Simulation summary

PBEsol+SOC predicts that the (110) surface of plutonium diantimonide (PuSb2) (Cmce, no. 64) (4.3 Å thick film) has a surface energy of 0.68 J/m2. HSE06 hybrid DFT gives the Y2IrSi (010) surface (Amm2, no. 38) (8.3 Å thick film) (remark: doubtful: it includes the strain energy of another functional's geometry) a surface energy of 1.36 J/m2. DFT (PBEsol) gives the CaZnIn4 (110) surface (Cmcm, no. 63) (8.6 Å thick film) a surface energy of 0.65 J/m2. DFT-LDA predicts that the NbIrIn (10-10) surface (P-62m, no. 189) (20.0 Å thick film) (remark: doubtful: it includes the strain energy of another functional's geometry) has a surface energy of 2.47 J/m2.